MnFeZn4 (P4/mmm) by HISS => mean density of states in a window of roughly ±0.2 eV centred on EF 0.212 states/eV per atom, spin polarization near the Fermi level -11.60 %, largest on-site spin moment 4.337 μ_B
WTiPd4 (P4/mmm) by PET-OMAD-S (machine-learned potential) => Voigt–Reuss–Hill shear modulus 74.32 GPa, Hill Young's modulus EH 198.0 GPa, stiffness matrix element C11 308.9 GPa, stiffness matrix element C12 115.3 GPa, stiffness matrix element C13 160.3 GPa, stiffness matrix element C33 280.1 GPa
Bi2STeCl2 (P3m1) by DFT-LDA => average electron effective mass 0.62 m_e
TiNb2Mn3 (P4/mmm), -1% [100] uniaxial strain by PBEsol+DMFT => maximum PM-phase persistent d-shell moment 0.254 μ_B, largest instantaneous d-shell magnetic moment 1.879 μ_B, mass enhancement m*/m 1.349
Ca4Nb2Se9 (P6_3/m) by r²SCAN => average electron effective mass 0.74 m_e
KNa2P (Fm-3m) by GGA-PBEsol (remark: doubtful) => static dielectric constant κ 18.1
ordered Cs0.25K0.75H (I4/mmm), at 1.5 gigapascals by r²SCAN (remark: without LO-TO splitting) => top zone-centre optical mode 785 1/cm
AgZn2AlS3O (Cm) by DFT-LDA => mean atomic volume 17.2 A^3/atom